Calculated properties

According to r²SCAN+rVV10, orthorhombic (oIII, Pca2_1) ZrO$_{2}$ with 3.12% of its oxygen sites left vacant without charge compensation (monodomain (001) film under -2% biaxial epitaxial strain, Zr$_{32}$O$_{62}$ cell, long axis along 1, polarization (relative to fluorite) along 3) (remark: not checked against measurements) has a d$_{33}$,f along the film normal of -3.89 pm/V.
At the rev-vdW-DF2//r²SCAN+rVV10 level, the reaction O-H* + MoOF4 → O-MoOF3* + HF at a full inhibitor layer of aniline (bound by aniline + OH* → C6H6N* + H2O; 4.5 per nm²) on OH-terminated amorphous Al$_{2}$O$_{3}$ (7.2 OH nm⁻²) (surface cell area 1.11 nm²) (remark: not checked against measurements; includes a rearrangement of the surface; one patch of a glass that a learned potential made; other bonds change too; the slab has a lower form) shows a reaction energy between isolated reactants and isolated products of 0.03 eV.
At the LAK + Boltzmann transport with a constant mean free path level, Ca$_{3}$Pb (space group Pm$\bar{3}$m) (crystal structure from r2SCAN) (remark: the same calculation in r2SCAN missed its lab check; its Fermi surface is small, so slight doping could change this greatly; it has a gap, or nearly one, in some functional, so may be no metal; the lattice has imaginary phonons at 295 K in one or more functionals) shows a low-field Hall coefficient R$_{0}$ at T = 295 K of -108 ×10⁻¹⁰ m³/C.
According to r²SCAN, an O$_\text{N}$ center in beta-N$_{4}$Si$_{3}$ (3-fold Si-coordinated N site, mean distance 1.73 Å, total magnetic moment 0 μB for q = +1 and 1 μB for q = 0) (remark: one charge is never the lowest (negative U); one vibration describes it poorly; such barriers missed their lab check, and real ones can be far lower) has a classical thermal barrier for hole capture from the 1D configuration-coordinate model, starting charge state 0 of 0.22 eV.
According to r²SCAN+rVV10, the reaction O-H* + Hf(OMe)4 → O-Hf(OMe)3* + MeOH (first ligand exchange) on hydroxylated m-HfO$_{2}$($\bar{1}$11) (2.3 terminal OH nm⁻², 2.3 bridging OH nm⁻²) (1.31 nm² supercell) has a Bader atomic charge Q(H) of the reacting atom in the transition-state structure of 0.64 e and a Bader atomic charge Q(Hf) of the reacting atom in the transition-state structure of 2.72 e.
According to r²SCAN on r²SCAN+rVV10 geometries, a surface Ru atom (bonded to 9 Ru, and to Al and C of the adsorbate; 0.1 Å above the adsorbate-free surface's top heavy atom; one of 3 alike) beside intact adsorbed AlMe3 on clean (0001) surface of ruthenium (coverage = 0.99/nm2) (remark: at best metastable, as a reacted form is lower) has a ground-state Bader charge of Ru of -0.15 e and an atoms-in-molecules (AIM) charge on Ru with the core vacancy present and its charge counted of -0.38 e.
According to PBEsol + Boltzmann transport with a constant relaxation time, Cu$_{4}$RbS$_{3}$ (space group P4/mmm) (crystal structure from r2SCAN) (remark: the same calculation in r2SCAN missed its lab check on Hall coefficients for a constant mean free path; so anisotropic that a polycrystal's value can lie far from the mean) has an ordinary Hall coefficient for B ∥ a and ω$_{cτ}$ ≪ 1 at 295 K (R$_{H}$ < 0 for electrons) of 8.18 ×10⁻¹⁰ m³/C, a R$_{H}$ (ordinary, B → 0, B ∥ c, T = 295 K, negative if electron-like) of 3.04 ×10⁻¹⁰ m³/C and a low-field ordinary Hall constant at 295 K, averaged over field directions (positive if hole-like) of 6.47 ×10⁻¹⁰ m³/C.
At the GGA-PBEsol level, InPtY (space group P$\bar{6}$2m) (crystal structure from r2SCAN) shows a ρλ along the a axis at constant λ of 21.7 ×10⁻¹⁶ Ω m², a c-axis ρ₀λ figure of merit in the constant-mean-free-path approximation of 9.53 ×10⁻¹⁶ Ω m² and a resistivity × mean free path (constant MFP, based on direction-averaged conductivity) of 15.2 ×10⁻¹⁶ Ω m².
According to r²SCAN ΔSCF on r²SCAN+rVV10 geometries, a C atom (in C4H12N2Zr; bonded to 3 H and N; one of 4 alike) of the adsorbed product of the step O-H* + O-Zr(NMe2)3* → (O)2Zr(NMe2)2* + HNMe2 (earlier: Zr(NMe2)4 binds at O-H and loses NMe2 as HNMe2) on amorphous SiO$_{2}$ with a surface OH density of 4.1 nm⁻² (coverage = 0.69/nm2) (remark: not checked against measurements; one small patch, and a learned potential made the glass; the surface is metastable, as it has a lower form; the product may have lower forms) has a ΔBE(C 1s) relative to C bound to 3 H and N in Zr(NMe2)4(g) of 0.19 eV, an initial-state ΔBE of C 1s (reference: C bonded to 3 H and N in Zr(NMe2)4 vapor) of 0.60 eV and a final-state (screening) part of the C 1s shift (relative to C bonded to 3 H and N in gaseous Zr(NMe2)4) of -0.41 eV.
At the optB88-vdW//rev-vdW-DF2 level, MoOI* → MoI* + O* on Mo(110) (remark: the same calculation in rev-vdW-DF2 missed its lab check) shows a forward activation barrier from the adsorbed reactant of 0.38 eV.
According to LC-ωPBE-D3(BJ)/SMD//B3LYP-D4, the aqueous cleavage of the Si-O bond of SiF3-OSi(OH)F2 (a cluster model of SiO2) by water (3 further explicit waters, in pure water, an alternative to the lowest path found, associative path) (remark: this method missed its lab check; rough, as a constrained structure stands in for a saddle) has a ΔG‡ at 25 °C (maximum rise in G from the reactants or any prior minimum) of 31.8 kJ/mol.
According to transition-state theory on ωB97M-V//r²SCAN+rVV10, the reaction AsH3 → AsH2* + H* (with the H going to the surface's N or O, opening one of the surface's Si-N bonds) on a-Si$_{2}$N$_{2}$O with mixed termination (1.7 NH$_{2}$ + 3.4 OH + 3.4 NH per nm²) (supercell area 1.18 nm², p$_{gas}$ = 10 Pa) (remark: r2SCAN+rVV10 missed its lab check on sticking probabilities; its edge-sharing tetrahedra may be unusually reactive; one patch of a glass that a learned potential made; the product can fall back, so it assumes a further step that takes 1 s; the slab has a lower form) has a log10 of the net rate per site in s⁻¹ at 150 °C, for this reaction in the absence of competing ones of -19.1, a log10 of the net rate per site in s⁻¹ at 250 °C, for this reaction in the absence of competing ones of -15.3, a log10 of the net rate per site in s⁻¹ at 350 °C, for this reaction in the absence of competing ones of -12.8 and a log10 of the net rate per site in s⁻¹ at 450 °C, for this reaction in the absence of competing ones of -11.9.
According to ωB97M-V//ωB97X-D3(BJ), gaseous SiMe2(iBu) (name: isobutyldimethylsilicon) (remark: not checked against measurements) has a vertical IE of 6.90 eV, an IP_ad of 5.78 eV, an EA_vert of 0.35 eV and a negative-ion vertical detachment energy of 1.53 eV.
According to ωB97M-V//ωB97X-D3(BJ), dissociative electron attachment to gas-phase GeCl$_{3}$(NSi$_{2}$H$_{6}$) forming NSi$_{2}$H$_{6}$⁻ and GeCl$_{3}$ (remark: not checked against measurements) has a 0 K thermochemical limit for the reaction of 0.84 eV.
At the harmonic transition-state theory on r²SCAN+rVV10//rev-vdW-DF2 level, the dissociation of adsorbed IrCl(CO)$_{2}$ into adsorbed Ir(CO)$_{2}$ and Cl on the Al/Ir-terminated IrAl(110) surface (remark: the same calculation in rev-vdW-DF2 missed its lab check on barriers) shows a 200 °C forward rate constant, log10(k/s⁻¹) of 8.4, a 300 °C forward rate constant, log10(k/s⁻¹) of 9.0, a 400 °C forward rate constant, log10(k/s⁻¹) of 9.5 and a base-10 logarithm of the per-site reverse rate constant in s⁻¹ at 300 °C and unit coverages of 5.3.
According to PBE0-D3(BJ), gaseous GaCl2(NHMe) has a molecular dipole of 2.74 D, a HOMO energy level of -7.39 eV, a calculated HOMO–LUMO gap of 6.17 eV, an E$_{ZPVE}$ of 149.3 kJ/mol, a S⦵(298 K) of 374 J/(mol K) and a strongest IR band position (harmonic) of 1149 cm-1.